{"compound": "C18H9Cl3N6O3", "space_group": "P-1", "method": "r2SCAN+rVV10", "carbon 2p occupation number per atom": 2.5, "mean energy of the filled carbon 2p states measured from the valence band edge [eV]": -5.33, "hydrogen 1s occupation number per atom": 0.7, "mean energy of the filled hydrogen 1s states measured from the valence band edge [eV]": -5.92, "oxygen 2p occupation number per atom": 4.2, "mean energy of the filled oxygen 2p states measured from the valence band edge [eV]": -4.96}
{"compound": "C13H12F3N5", "space_group": "P-1", "method": "r2SCAN+rVV10", "fluorine 2p occupation number per atom": 5.1, "mean energy of the filled fluorine 2p states measured from the valence band edge [eV]": -6.24}
{"compound": "Al3 Ca2 Pt1", "space_group": "P6_3/mmc", "method": "DFT-r2SCAN", "platinum 5d occupation number per atom": 9.1, "barycentre of the filled part of the Pt 5d band referenced to the Fermi energy [eV]": -3.73, "aluminum 3p occupation number per atom": 2.7, "barycentre of the filled part of the Al 3p band referenced to the Fermi energy [eV]": -2.82}
{"compound": "Ga2 Hf1 Ni3", "space_group": "P6_3/mmc", "method": "DFT-r2SCAN", "gallium 4p occupation number per atom": 2.5, "barycentre of the filled part of the Ga 4p band referenced to the Fermi energy [eV]": -3.88}
{"compound": "LaYIrO6", "space_group": "P-31c", "method": "DFT-r2SCAN", "lanthanum 5d occupation number per atom": 1.0, "mean energy of the filled lanthanum 5d states measured from the valence band edge [eV]": -3.12, "lanthanum 4f occupation number per atom": 0.2, "mean energy of the filled lanthanum 4f states measured from the valence band edge [eV]": -2.08, "yttrium 4d occupation number per atom": 1.1, "mean energy of the filled yttrium 4d states measured from the valence band edge [eV]": -3.19}
{"compound": "Ce1 Cl1 F4 Na1", "space_group": "C2/m", "method": "DFT-r2SCAN", "fluorine 2p occupation number per atom": 5.5, "mean energy of the filled fluorine 2p states measured from the valence band edge [eV]": -3.23}
{"compound": "Yb2Pd2In", "space_group": "P4/mbm", "method": "DFT-r2SCAN", "ytterbium 5d occupation number per atom": 1.7, "barycentre of the filled part of the Yb 5d band referenced to the Fermi energy [eV]": -2.79, "ytterbium 4f occupation number per atom": 13.7, "barycentre of the filled part of the Yb 4f band referenced to the Fermi energy [eV]": -0.28, "palladium 4d occupation number per atom": 9.3, "barycentre of the filled part of the Pd 4d band referenced to the Fermi energy [eV]": -3.20}
{"compound": "I6 O18 Rb2 Rh1", "space_group": "R-3", "method": "DFT-r2SCAN", "oxygen 2p occupation number per atom": 4.9, "mean energy of the filled oxygen 2p states measured from the valence band edge [eV]": -2.78}
{"compound": "Hf2 Sc8 Zr1", "space_group": "C2/m", "method": "DFT-r2SCAN", "scandium 3d occupation number per atom": 1.8, "barycentre of the filled part of the Sc 3d band referenced to the Fermi energy [eV]": -0.96, "hafnium 5d occupation number per atom": 3.2, "barycentre of the filled part of the Hf 5d band referenced to the Fermi energy [eV]": -1.12, "zirconium 4d occupation number per atom": 3.3, "barycentre of the filled part of the Zr 4d band referenced to the Fermi energy [eV]": -1.17}
{"compound": "B2 K3 Nb3 O12", "space_group": "P31m", "method": "DFT-r2SCAN", "oxygen 2p occupation number per atom": 4.9, "mean energy of the filled oxygen 2p states measured from the valence band edge [eV]": -2.34}
{"compound": "As4 S3 Y8", "space_group": "C2/m", "method": "DFT-r2SCAN", "yttrium 4d occupation number per atom": 2.0, "arsenic 4s occupation number per atom": 1.5, "barycentre of the filled part of the As 4s band referenced to the Fermi energy [eV]": -11.32, "arsenic 4p occupation number per atom": 3.9, "barycentre of the filled part of the As 4p band referenced to the Fermi energy [eV]": -3.22, "sulfur 3p occupation number per atom": 4.7}
{"compound": "Sr2InN", "space_group": "P21/m", "method": "r2SCAN+rVV10", "indium 5s occupation number per atom": 1.5, "barycentre of the filled part of the In 5s band referenced to the Fermi energy [eV]": -4.81, "indium 5p occupation number per atom": 2.2, "barycentre of the filled part of the In 5p band referenced to the Fermi energy [eV]": -1.45, "nitrogen 2p occupation number per atom": 4.8, "barycentre of the filled part of the N 2p band referenced to the Fermi energy [eV]": -1.10}
{"compound": "NbRuAs", "space_group": "F-43m", "method": "DFT-r2SCAN", "arsenic 4p occupation number per atom": 3.6, "mean energy of the filled arsenic 4p states measured from the valence band edge [eV]": -3.93}
{"compound": "Be1 F6 K1 Tl1", "space_group": "P2_1/m", "method": "DFT-r2SCAN", "fluorine 2p occupation number per atom": 5.6, "mean energy of the filled fluorine 2p states measured from the valence band edge [eV]": -1.28}
{"compound": "Ag4 Ca1 Si2", "space_group": "Cmmm", "method": "DFT-r2SCAN", "silver 4d occupation number per atom": 9.8, "barycentre of the filled part of the Ag 4d band referenced to the Fermi energy [eV]": -5.16, "silicon 3p occupation number per atom": 3.5, "barycentre of the filled part of the Si 3p band referenced to the Fermi energy [eV]": -3.20}
{"compound": "MnZrF6·5H2O", "space_group": "C2", "method": "r2SCAN+U+rVV10", "manganese 3d occupation number per atom": 5.1, "mean energy of the filled manganese 3d states measured from the valence band edge [eV]": -1.62, "zirconium 4d occupation number per atom": 1.5, "mean energy of the filled zirconium 4d states measured from the valence band edge [eV]": -5.35, "oxygen 2p occupation number per atom": 5.1, "mean energy of the filled oxygen 2p states measured from the valence band edge [eV]": -4.90}
{"compound": "GdNiZn", "space_group": "P-62m", "method": "DFT-r2SCAN", "zinc 3d occupation number per atom": 9.9, "barycentre of the filled part of the Zn 3d band referenced to the Fermi energy [eV]": -7.20}
{"compound": "hexagonal LaCl3", "space_group": "P6_3/m", "method": "r2SCAN+rVV10", "lanthanum 5d occupation number per atom": 1.5, "lanthanum 4f occupation number per atom": 0.2, "mean energy of the filled lanthanum 4f states measured from the valence band edge [eV]": -1.19, "chlorine 3p occupation number per atom": 5.4, "mean energy of the filled chlorine 3p states measured from the valence band edge [eV]": -1.43}
{"compound": "C14H14Br2N4Pb", "space_group": "P2/c", "method": "r2SCAN+rVV10", "lead 6s occupation number per atom": 2.0, "mean energy of the filled lead 6s states measured from the valence band edge [eV]": -6.02, "lead 6p occupation number per atom": 1.1, "mean energy of the filled lead 6p states measured from the valence band edge [eV]": -2.44, "carbon 2p occupation number per atom": 2.8, "mean energy of the filled carbon 2p states measured from the valence band edge [eV]": -5.23}
{"compound": "Ca2 Ga2 La1 Pd4", "space_group": "C2/m", "method": "DFT-r2SCAN", "gallium 4s occupation number per atom": 1.3, "barycentre of the filled part of the Ga 4s band referenced to the Fermi energy [eV]": -6.56, "gallium 4p occupation number per atom": 2.4, "barycentre of the filled part of the Ga 4p band referenced to the Fermi energy [eV]": -2.62}
{"compound": "KSn(CO3)(PO4)", "space_group": "P21", "method": "DFT-r2SCAN", "carbon 2p occupation number per atom": 1.4, "mean energy of the filled carbon 2p states measured from the valence band edge [eV]": -5.17, "phosphorus 3p occupation number per atom": 1.1, "mean energy of the filled phosphorus 3p states measured from the valence band edge [eV]": -5.66, "oxygen 2p occupation number per atom": 4.9, "mean energy of the filled oxygen 2p states measured from the valence band edge [eV]": -3.05}
{"compound": "F6 Ni2 Pd1", "space_group": "P4_2/mnm", "method": "r2SCAN+U", "nickel 3d occupation number per atom": 8.1, "mean energy of the filled nickel 3d states measured from the valence band edge [eV]": -2.58, "palladium 4d occupation number per atom": 8.3, "mean energy of the filled palladium 4d states measured from the valence band edge [eV]": -1.59, "fluorine 2p occupation number per atom": 5.7, "mean energy of the filled fluorine 2p states measured from the valence band edge [eV]": -4.12}
{"compound": "Ba6 In2 O1", "space_group": "Fm-3m", "method": "DFT-r2SCAN", "barium 5p occupation number per atom": 5.9, "barycentre of the filled part of the Ba 5p band referenced to the Fermi energy [eV]": -14.39, "indium 5s occupation number per atom": 1.7, "barycentre of the filled part of the In 5s band referenced to the Fermi energy [eV]": -4.60, "indium 5p occupation number per atom": 3.4, "barycentre of the filled part of the In 5p band referenced to the Fermi energy [eV]": -0.56}
{"compound": "h-ErMnO3", "method": "r2SCAN+U", "erbium 5d occupation number per atom": 1.2, "mean energy of the filled erbium 5d states measured from the valence band edge [eV]": -3.36, "manganese 3d occupation number per atom": 4.9, "mean energy of the filled manganese 3d states measured from the valence band edge [eV]": -3.17, "oxygen 2p occupation number per atom": 5.0, "mean energy of the filled oxygen 2p states measured from the valence band edge [eV]": -2.77}